DFT results

GdBi in P4/mmm
functional: DFT-r2SCAN
magnetization M: 3.81 Bohr magnetons per atom